First-principles data

1. orthorhombic LuAlSi in Cmcm, neutral lutetium-on-aluminum antisite, 36-atom simulation cell: DFT-r2SCAN DOS within ~0.4 eV of E_F 0.314 states/eV per atom
2. MgCd6ZnS8 in P-42m, neutral Mg-on-Cd antisite (site 1 of 3), 32-atom cell: DFT-HSE06 computed widest band gap in the vicinity of the Fermi level 2.612 eV, computed energy gap between occupied and unoccupied states 2.612 eV
3. orthorhombic NiV₂O₆ in Amm2: DFT-r2SCAN cell parameter a 5.142 Å, unit cell dimension b 5.396 Å, length of lattice vector c 9.240 Å
4. orthorhombic YPtAl(010) surface in Pnma, 8.7 Å slab: vdW-DF2 workfunction 4.2 eV
5. YPt3As in I4mm, Ni substituting for Pt (8-fold site), 1 in 15: PET-OMat-S (machine-learned potential) ΔE_sub 0.2 eV
6. SrRh4Si3 in P4/mmm: DFT-r2SCAN DOS within ~0.4 eV of E_F 0.351 states/eV per atom
7. Co₂PtNi₂Al₅, (101)-oriented film, around 8 Å in thickness, indices relative to the ordered structure's axes: DFT-PBEsol net magnetization 0.1 μ_B/atom
8. TiSnPtS6 in Cm, sheet, 2 layers: optB86b-vdW ionization potential 6.2 eV